DFT results

[HSE06 on r2SCAN geometries] underdense amorphous InGaZnO4 of density 4.75 g/cm³, Ga atom (bonded to 4 O at 1.83 to 1.86 Å), pristine structure from quench run 3 (remark: such values missed their lab check; a learned potential made the glass): NQCC C_Q for Ga-71 = 16.2 MHz